Calculated properties

## AgBe2GaTe4 (space group I-4, #82)
HSE06+D3 results
formation enthalpy: -0.35 eV atom⁻¹

## Tl2W3O12 (space group Pbcn, #60)
r2SCAN+U results
formation enthalpy: -1.74 eV atom⁻¹

## Mg2Zr3Sb3 (space group P6_3/mcm, #193)
r2SCAN+rVV10 results
formation enthalpy: -0.47 eV atom⁻¹

## Na3AuAl4Si8O24 (space group P2, #3)
r2SCAN results
formation enthalpy: -2.86 eV atom⁻¹

## CsKPbTiO4 (space group R3, #146)
r2SCAN results
formation enthalpy: -2.27 eV atom⁻¹

## MgCdSi2As4 (space group I-4, #82)
r2SCAN+rVV10 results
formation enthalpy: -0.30 eV atom⁻¹

## Ca2TiSnO6 (space group P2_1/c, #14)
r2SCAN results
formation enthalpy: -2.96 eV atom⁻¹

## Ca2Pt2O7 (space group Fd-3m, #227)
r2SCAN results
formation enthalpy: -1.59 eV atom⁻¹

## Ba3WO6 (space group Fm-3m)
r2SCANh results
formation enthalpy: -2.82 eV atom⁻¹

## Co3Au2HgSn2 (space group Fmmm, #69)
r2SCAN results
formation enthalpy: 0.13 eV atom⁻¹

## CsCdAs (space group P6_3/mmc, #194)
r2SCAN results
formation enthalpy: -0.53 eV atom⁻¹

## Ni37Os2O40 (space group P1, #1)
r2SCAN+U results
formation enthalpy: -1.15 eV atom⁻¹

## ZnNi3O7 (space group R-3, #148)
r2SCAN+U results
formation enthalpy: -0.89 eV atom⁻¹

## Ni4GaSi7 (space group Cm, #8)
r2SCAN results
formation enthalpy: -0.31 eV atom⁻¹

## Be5Te4Se (space group I-4, #82)
HSEsol results
formation enthalpy: -0.58 eV atom⁻¹

## MgNiIr4Zn2 (space group Pmn2_1, #31)
r2SCAN results
formation enthalpy: -0.20 eV atom⁻¹

## Cs2NaVTe4 (space group Fddd, #70)
r2SCAN+rVV10 results
formation enthalpy: -0.89 eV atom⁻¹

## TiNbN2 (space group P63/mmc)
r2SCAN results
formation enthalpy: -1.60 eV atom⁻¹

## GaHfTaN4 (space group Imma)
r2SCAN results
formation enthalpy: -1.19 eV atom⁻¹

## Be3ScN3 (space group R-3)
r2SCAN results
formation enthalpy: -1.37 eV atom⁻¹

## Cu15Sb4BTe20 (space group I-4, #82)
r2SCAN results
formation enthalpy: -0.07 eV atom⁻¹

## Be3WN4 (space group I-42m, #121)
r2SCAN results
formation enthalpy: -0.95 eV atom⁻¹

## MgCd2BeS4 (space group Pc)
HSE06 results
formation enthalpy: -1.05 eV atom⁻¹

## SnWO4 (tin tungstate) (space group Pbcn, #60)
r2SCAN+rVV10 results
formation enthalpy: -1.97 eV atom⁻¹
lab value: SnWO4 (phase not stated): formation enthalpy -1163 kJ/mol (298 K)